| formula | symmetry | system | functional | result | lab value |
|---|---|---|---|---|---|
| Cu2NiAl | F-43m | under 10 GPa | PBE | lattice constant a 5.674 Å; density 7.736 g/cm³; mean distance to the nearest neighbour 2.457 Å; mean distance from the Al site to its 8 nearest neighbours 2.457 Å | - |
| WMoO6 | P4mm | - | PBE | lattice constant a 5.313 Å; density 5.382 g/cm³; mean distance to the nearest neighbour 1.815 Å | - |
| ordered In0.5Ga0.5As | P3m1 | (0001) biaxial strain, ε = -0.8% | r2SCAN | lattice constant a 4.117 Å; lattice constant c 13.78 Å; density 5.490 g/cm³; mean distance to the nearest neighbour 2.512 Å; shortest distance from In to its first shell of neighbours 2.580 Å; longest distance from In to its first shell of neighbours 2.645 Å | - |
| RuCo2NiSi8 | P4/mmm | under 2 GPa | PBEsol | lattice constant a 5.332 Å; lattice constant c 5.503 Å; density 5.332 g/cm³; mean distance to the nearest neighbour 2.309 Å; shortest distance from Co to its first shell of neighbours 2.297 Å; longest distance from Co to its first shell of neighbours 2.297 Å | - |
| MnBiFe2O6 | R3 | under 3 GPa | PBE | lattice constant a 5.263 Å; lattice constant c 14.09 Å; density 6.949 g/cm³; mean distance to the nearest neighbour 1.994 Å; mean distance from the Mn site to its 6 nearest neighbours 1.974 Å | - |
| CsBaI3 | Pnma | - | r2SCAN | lattice constant a 9.326 Å; lattice constant b 5.334 Å; lattice constant c 20.42 Å; density 4.256 g/cm³; mean distance to the nearest neighbour 3.540 Å; shortest distance from Ba to its first shell of neighbours 3.423 Å | CsBaI3 (phase not stated): density = 4.8 g/cm³ (single crystal, Eu-doped) |
| ordered Sn0.25Si0.75O2 | P2/m | uniaxially strained by +1.5% along [001] | PBEsol | lattice constant a 4.279 Å; lattice constant b 2.808 Å; lattice constant c 8.906 Å; density 5.134 g/cm³; mean distance to the nearest neighbour 1.819 Å; shortest distance from Sn to its first shell of neighbours 1.992 Å | - |
| ordered Sn0.25Ge0.75Se | Pm | - | rev-vdW-DF2 | lattice constant a 4.418 Å; lattice constant b 3.963 Å; lattice constant c 11.21 Å; density 5.521 g/cm³; mean distance to the nearest neighbour 2.615 Å; β of the conventional cell 90.41 ° | - |